First-principles data

ωB97M(2)//PBE0-D3(BJ) predicts that the gas-phase reaction Ti(OiPr)4 + NH3 → Ti(NH2)(OiPr)3 + iPrOH (remark: not checked against measurements) has a molar enthalpy of reaction, Δ_rH_m, at 298 K of 77.1 kJ mol⁻¹.
ωB97M(2)//PBE0-D3(BJ) predicts that the gas-phase reaction Mg(hfac)2 + H2O → Mg(OH)(hfac) + Hhfac (hfac: hexafluoroacetylacetonato) (remark: not checked against measurements) has a molar enthalpy of reaction, Δ_rH_m, at 298 K of 158.0 kJ mol⁻¹.